Simulation summary

Mg3BeSe4 (P-43m); PBEsol; static dielectric constant: 7.7
NbMoSeTe3 (P3m1); PBEsol+SOC (remark: doubtful: a missing or small moment may come from starting with too little spin, or none); magnetization M: 0.01 μB per atom
PtCu2 (C2/m); EAM (force field) (remark: without LO-TO splitting); ω_max(Γ): 261 cm^-1
Ca2BiSb2 (Immm); r2SCAN+SOC; density of states N(E) averaged over approximately E_F ± 0.2 eV: 0.366 states/eV per atom
HfPtRhIn (F-43m); r2SCAN; D_calc: 14.23 g/cc; avg. NN distance r_NN: 2.819 Å; length of lattice vector a: 6.511 Å; avg. NN distance at the Pt site (8 neighbors): 2.819 Å
Y2AuPd (Fm-3m); HSEsol; calculated VBM–CBM gap: 0.00 eV
Tl2PdHgCl6 (C2/m); r2SCAN (remark: without LO-TO splitting); ω_max(Γ): 354 cm^-1
PtPd2Li (P4/mmm); WC; V/N: 14.1 Å3/atom
Ru6Zn2Si3Ge (I4mm); PBEsol; transverse sound velocity v_t of the polycrystalline aggregate: 3.177 km/s; Debye temperature from elastic constants: 452.6 K
SnGe4 (R3m); AM05; density of states N(E) averaged over approximately E_F ± 0.2 eV: 0.040 states/eV per atom
NaAg2TiF7 (Cm); TASK (remark: doubtful); m_e*: 4.43 m₀
SiC3O8 (C2); r2SCAN; Debye temperature from elastic constants: 743.5 K